We ran transition-state theory on ωB97M-V//r2SCAN+rVV10 on the reaction O-H* + Hf(NMe2)4 → O-Hf(NMe2)3* + HNMe2 (Hf(NMe2)4 = tetrakis(dimethylamido)hafnium) at a full inhibitor layer of (dimethylamino)dimethyl(3,3,3-trifluoropropyl)silane (bound by SiMe2(C2H4CF3)(NMe2) + H* → SiC5H10F3* + C2H7N; 1.7 per nm²), less one molecule per cell, on amorphous HfO₂ film surface with an areal OH density of 6.7/nm² (1.19 nm² cell, gas at 10 Pa) (remark: not checked against measurements; from a constrained structure, not a true saddle; one patch of a glass that a learned potential made; the true top may be higher; with estimated vibrations) and found that its log k (base 10, k in s⁻¹) for the surface reaction from the adsorbed state at 250 °C is 9.3 and its log10 of the reaction probability per impingement at T = 250 °C is -0.4.
When the reaction [C2H5S]* + Ru(EtCp)2 → EtCp* + [C2H5S]Ru(EtCp) (Ru(EtCp)2 = bis(ethylcyclopentadienyl)ruthenium) at a full inhibitor layer of diethyl disulfide (bound by Et2S2 → 2 C2H5S*; 2.8 per nm²) on clean TiN (100) facet (1.78 nm² cell) is calculated with optB88-vdW//r2SCAN+rVV10 (remark: not checked against measurements; from a constrained structure, not a true saddle), the apparent activation energy relative to the separated reactants is 4.45 eV.
When bis(ethylcyclopentadienyl)ruthenium adsorbed on a full inhibitor layer of butanethiol (bound by BuSH → C4H9S* + ½ H2; 6.1 per nm²), less one molecule per cell, on bare W(110) (1.48 nm² cell) is calculated with rev-vdW-DF2//r2SCAN+rVV10 (remark: not checked against measurements; the reference layer relaxed to a lower form), the E_ads of the molecule (negative = bound) is -0.53 eV.
We ran transition-state theory on optB88-vdW//r2SCAN+rVV10 on HfCl4 adsorbed on a full inhibitor layer of octylphosphonic acid (bound by OctPO3H2 → PC8H18O3* + ½ H2; 5.7 per nm²), less one molecule per cell, on Ru(0001) (clean surface) (1.57 nm² cell, gas at 10 Pa) (remark: not checked against measurements; the adsorbed precursor has a lower state, perhaps behind a barrier; the reference layer relaxed to a lower form; with estimated vibrations) and found that its common logarithm of the fraction of sites occupied by the intact molecule at equilibrium at 250 °C, disregarding reactions is -5.3.